r²SCAN gives 193Ir Mössbauer spectroscopy of yttrium manganese iridium germanide Y2MnIr4Ge3 in P-4m2 an average Mössbauer isomer shift (IS) referenced to iridium metal of 0.33 mm/s.

r²SCAN predicts that the 193Ir Mössbauer spectrum of La2Ir3ZnSb4 in P-4m2 has an average Mössbauer isomer shift (IS) referenced to iridium metal of -0.37 mm/s.

r²SCAN predicts that 193Ir Mössbauer spectroscopy of yttrium ruthenium iridium silicide Y2RuIr3Si4 in P-4m2 has an average Mössbauer isomer shift (IS) referenced to iridium metal of 1.04 mm/s.

r²SCAN predicts that 193Ir Mössbauer spectroscopy of Cr2RuIr9 intermetallic in P4/mmm has an average Mössbauer isomer shift (IS) referenced to iridium metal of 0.56 mm/s.